First-principles data

[r2SCAN+rVV10] KBi5Nb4O18 (Cm): density = 7.63 g/cm³, energy above competing phases = -1 meV/atom, cohesive energy = 5.55 eV/atom
[r2SCAN] V72ZnGe23N24 (Fmm2): density = 6.75 g/cm³, energy above competing phases = 16 meV/atom, cohesive energy = 5.32 eV/atom, states at Fermi level = 0.61 per eV per atom
[r2SCAN] Pt6Cu5As (Immm): density = 15.73 g/cm³, energy above competing phases = 35 meV/atom, cohesive energy = 4.90 eV/atom, states at Fermi level = 0.37 per eV per atom
[r2SCAN] Sr5Si3 (I4/mcm, tetragonal): density = 3.35 g/cm³, energy above competing phases = 2 meV/atom, cohesive energy = 3.35 eV/atom, states at Fermi level = 0.29 per eV per atom
[r2SCAN+rVV10] W2Ta2O11 (R-3m, rhombohedral): density = 6.55 g/cm³, energy above competing phases = 58 meV/atom, cohesive energy = 6.97 eV/atom
[r2SCAN] Mg5Zr3 (P4/mmm): density = 3.62 g/cm³, energy above competing phases = 19 meV/atom, cohesive energy = 3.20 eV/atom, states at Fermi level = 0.48 per eV per atom
[r2SCAN] Cd3AsO7B (Pna21, orthorhombic): density = 5.67 g/cm³, energy above competing phases = -7 meV/atom, cohesive energy = 4.34 eV/atom
[r2SCAN+rVV10] CdHg2TeSe2 (Cmc21, orthorhombic): density = 7.20 g/cm³, energy above competing phases = 44 meV/atom, cohesive energy = 2.11 eV/atom, states at Fermi level = 0.00 per eV per atom
[r2SCAN] AlRe2 (I4/mmm, tetragonal): density = 15.57 g/cm³, energy above competing phases = -67 meV/atom, cohesive energy = 6.53 eV/atom, states at Fermi level = 0.46 per eV per atom
[HSE06+D3] In7Sb25S48 (Cm, monoclinic), NM calculation: density = 4.58 g/cm³
[r2SCAN] Ir3Co4 (Immm, orthorhombic): density = 15.38 g/cm³, energy above competing phases = 78 meV/atom, cohesive energy = 5.68 eV/atom, states at Fermi level = 1.12 per eV per atom
[r2SCAN+rVV10] NiO (Fm-3m, cubic): density = 6.94 g/cm³, cohesive energy = 5.09 eV/atom; vs lab value: density 6.898 g/cm³ (bunsenite, 298 K), cohesive energy 915 kJ/mol (heats of formation)
[r2SCAN+rVV10] TlO(CH4N2)(CH4PO3N2)(CH5PO3N2)2(OH)2 (P1, triclinic): density = 2.59 g/cm³, energy above competing phases = 260 meV/atom, cohesive energy = 4.15 eV/atom
[r2SCAN+rVV10] Al2Ga4O9 (C2/m, monoclinic): density = 5.29 g/cm³, energy above competing phases = 5 meV/atom, cohesive energy = 5.57 eV/atom
[r2SCAN] ordered FeGe0.5Si0.5 (P4/mmm, tetragonal): density = 8.08 g/cm³, energy above competing phases = 231 meV/atom, cohesive energy = 4.42 eV/atom, states at Fermi level = 0.11 per eV per atom
[PBEsol] Sn2Cu (Fm-3m, cubic): density = 7.67 g/cm³, energy above competing phases = 42 meV/atom, states at Fermi level = 0.39 per eV per atom